Formula	Space group	System	Functional	Remark	Calculated band gap [eV]	measured
monoclinic InAl$_{3}$N$_{2}$P$_{2}$	Cm, no. 8	-	HSE06	doubtful	0.31	-
trigonal V$_{6}$CO$_{2}$	P$\bar{3}$1m, no. 162	-	HSE06	-	0.00	-
tetragonal BaMnGe	P4/nmm, no. 129	-3% biaxial strain in the (100) plane	WC	-	0.00	-
tungstenite (WS$_{2}$)	P6$_{3}$/mmc, no. 194	+0.75% uniaxial strain along [11-20]	rev-vdW-DF2	-	0.95	unstrained WS2 (P63/mmc): band gap 1.3 eV (approximate)
hexagonal Nb$_{2}$Si	P6$_{3}$/mmc, no. 194	on the lattice of Hf2Si	rSCAN	-	0.00	-
RbK2YI6	R-3	-	rMS-RPBEl	-	3.97	-
CaRhAl5	P4/mmm	-	HSE06	-	0.00	-
triclinic Al$_{2}$Cl$_{2}$IBr$_{3}$	P1, no. 1	-	HSE06+D3(BJ)	-	4.28	-
tetragonal Nb$_{2}$VMn$_{3}$	P4/mmm, no. 123	+2% biaxial strain in the (110) plane	r2SCAN	-	0.00	-
MnFeSn2	Fm-3m	-	MS1	-	0.00	-
pyrite-type GeN$_{2}$	Pa$\bar{3}$, no. 205	at 15 GPa	DD-r2SCANH	-	4.75	-
YCuW2O8	P-1	-	AM05	-	1.22	-